Calculated properties

Compound; Symmetry; Functional; Remark; Result
NbTi2Hf2N5; Imm2; GGA-PBEsol; -; cell volume per atom 10 Å3/atom
AlIn3N4; P3m1; GGA-PBEsol; doubtful: the gap is so narrow that the bands may be inverted; hole effective mass (harmonic mean over directions) 0.119 mₑ